Simulation summary

Crystal & System & Method & Remark & Quadrupole coupling C_Q of ¹⁷O [MHz] & Field-gradient asymmetry η \\
\hline
low-density a-InGaZnO4 (ρ = 5.24 g/cm³) & O atom (bonded to 2 In and 2 Ga; to 2 In and 1 Ga without the defect; 2.61 Å from the defect) at an O vacancy holding one H (charge -1; as H on metal; the missing O was bonded to 1 In, 1 Ga and 1 Zn; nearest metals Ga at 1.7 Å, Zn at 1.9 Å, Zn at 2.9 Å, In at 3.2 Å and In at 3.6 Å) & r2SCAN meta-GGA & such values missed their lab check; a learned potential made the glass; it may ionize in a larger cell; metals trap two of the electrons, and in HSE06 such forms are almost never as stable as charge +1 & 2.18 & 0.66 \\